Calculated properties

formula & symmetry & system & functional & remark & E_f [eV] \\
\hline
triclinic GeSiC & P1 & neutral silicon on the carbon site (site 4 of 4), 48-atom host supercell, chemical potentials taken from the elemental phases & hybrid DFT (HSE06) & doubtful: it includes the strain energy of another functional's geometry & -0.80 \\
rhombohedral InAl₃P₃As & R3m & neutral indium on the phosphorus site (next to 1 Al and 3 In), 32-atom host supercell, chemical potentials taken from the elemental phases & BLYP & doubtful: it includes the strain energy of another functional's geometry & 3.13 \\
triclinic YRuAl₁₁ & P1̄ & neutral aluminum-site vacancy (next to 8 Al and 2 Ru), 26-atom host supercell, chemical potentials taken from the elemental phases & DFT (r2SCAN) & - & 0.49 \\
hexagonal Ta₂V₃Sn & P6₃/mmc & neutral tantalum on the tin site, 36-atom host supercell, chemical potentials taken from the elemental phases & DFT (PBEsol) & - & -0.28 \\
monoclinic Mg₅P₈ & C2/m & neutral phosphorus-site vacancy (site 3 of 3), P-rich limit, 26-atom supercell & rSCAN & doubtful: it includes the strain energy of another functional's geometry & 1.70 \\
rhombohedral Ca₂ZrPbO₆ & R3 & neutral interstitial lead, 40-atom host supercell, chemical potentials taken from the elemental phases & vdW-DF-C09 & doubtful: it includes the strain energy of another functional's geometry & 3.83 \\
hexagonal ZrTiCSe & P6₃mc & neutral carbon-site vacancy, 32-atom host supercell, chemical potentials taken from the elemental phases & MS0 & doubtful: it includes the strain energy of another functional's geometry & 2.94 \\
monoclinic ZrAsS & C2/m & neutral sulfur-site vacancy, 30-atom host supercell, chemical potentials taken from the elemental phases & DFT (PBEsol) & - & 3.20 \\
hexagonal FrNiBr₃ & P6₃/mmc & neutral bromine-site vacancy, 30-atom host supercell, chemical potentials taken from the elemental phases & hybrid DFT (HSE06) & doubtful: it includes the strain energy of another functional's geometry & 2.31 \\
orthorhombic KPO₂F₂ (potassium difluorophosphate) & Pnma & neutral phosphorus-site vacancy, 24-atom host supercell, chemical potentials taken from the elemental phases & DFT (PBEsol) & - & 10.30 \\
tetragonal CaAg₂Zn₂ & I4/mmm & neutral silver-site vacancy, 25-atom host supercell, chemical potentials taken from the elemental phases & DFT (PBEsol) & - & 0.88 \\
tetragonal Ba₇Bi₃O₂ & I4/mmm & neutral bismuth-site vacancy (12-fold site), 24-atom host supercell, chemical potentials taken from the elemental phases & DFT (PBEsol) & - & 3.95 \\
tetragonal AgHg₂GaSe₄ & I4̄2m & neutral interstitial gallium, 32-atom host supercell, chemical potentials taken from the elemental phases & BEEF-vdW & doubtful: it includes the strain energy of another functional's geometry & 1.38 \\
tetragonal ZrAuAl₂ & P4/mmm & neutral gold-site vacancy, 32-atom host supercell, chemical potentials taken from the elemental phases & rVV10 & doubtful: it includes the strain energy of another functional's geometry & 2.17 \\
hexagonal Ti₆CuAl & P6̄m2 & neutral titanium-site vacancy (site 2 of 2), 24-atom host supercell, chemical potentials taken from the elemental phases & DFT (r2SCAN) & - & 1.87 \\
orthorhombic HfTiSi₂O₈ & Immm & neutral silicon on the titanium site, 48-atom host supercell, chemical potentials taken from the elemental phases & MACE-MPA-0 (machine-learned potential) & - & 1.73 \\
orthorhombic Fe₄Pt₃Ni₉ & Cmmm & neutral iron-site vacancy (next to 8 Ni and 4 Pt), 32-atom host supercell, chemical potentials taken from the elemental phases & PET-OMat-S (machine-learned potential) & - & 1.35 \\
triclinic Hf₃Ta₂NbC₆ & P1̄ & neutral interstitial oxygen, 24-atom host supercell, chemical potentials taken from the elemental phases & DFT (r2SCAN) & - & 1.83 \\
Mn2IrAl & F-43m & neutral Mn-on-Ir antisite, 32-atom cell, from the pure elements & DFT (PBEsol) & doubtful & 1.03 \\
triclinic Sn₃Ge₃Se₂Te₄ & P1 & neutral tellurium-site vacancy (site 3 of 4), 24-atom host supercell, chemical potentials taken from the elemental phases & rVV10 & - & 2.19 \\
monoclinic Zr₃Nb₄N₇ & Cm & neutral zirconium-site vacancy (site 3 of 3), 42-atom host supercell, chemical potentials taken from the elemental phases & DFT (PBEsol) & - & 2.45 \\
cubic La₄Sn₃ & I4̄3d & neutral lanthanum-site vacancy, Sn-rich limit, 28-atom supercell & DFT (PBEsol) & - & 1.71 \\
Pt7Ag & Fm-3m & neutral Pt-on-Ag antisite, 32-atom cell, Ag-rich & rev-vdW-DF2 & doubtful: it includes the strain energy of another functional's geometry & 0.18 \\
orthorhombic Mg₄La₂IrCu & Amm2 & neutral magnesium-site vacancy (next to 1 Cu, 2 Ir, 5 La and 4 Mg), 24-atom host supercell, chemical potentials taken from the elemental phases & PET-OMat-S (machine-learned potential) & - & 1.41 \\
tetragonal BaGa & I4/mmm & neutral interstitial carbon, Ba-rich limit, 64-atom supercell & MACE-MPA-0 (machine-learned potential) & - & 1.44 \\
tetragonal HfZrIr₄Zn₂ & P4/mmm & neutral hafnium on the zirconium site, 32-atom host supercell, chemical potentials taken from the elemental phases & DFT (r2SCAN) & - & -0.25 \\
monoclinic Sr₂MnWO₆ & P2₁/c & neutral strontium-site vacancy, 40-atom host supercell, chemical potentials taken from the elemental phases & DFT (r2SCAN) & not the ground state & 5.57 \\
tetragonal Ca₄RhPd₃ & P4/mmm & neutral rhodium on the palladium site (site 2 of 3), 32-atom host supercell, chemical potentials taken from the elemental phases & SevenNet-l3i5 (machine-learned potential) & - & 0.45 \\
monoclinic Sc₄Al₃N₇ & Cm & neutral nitrogen-site vacancy (site 3 of 7), 42-atom host supercell, chemical potentials taken from the elemental phases & hybrid DFT (HSE06) & doubtful: it includes the strain energy of another functional's geometry & 4.03 \\
NiAg2Cu4 & I4mm & neutral Cu-on-Ni antisite, 35-atom cell, from the pure elements & DFT (PBEsol) & - & -0.09 \\
orthorhombic La₂OS₂ & Ibam & neutral oxygen-site vacancy, 30-atom host supercell, chemical potentials taken from the elemental phases & MACE-MPA-0 (machine-learned potential) & - & 5.47 \\
hexagonal Mg₃Pt₃In₂ & P6₃/mcm & neutral magnesium on the indium site, 32-atom host supercell, chemical potentials taken from the elemental phases & DFT (PBEsol) & - & -0.54 \\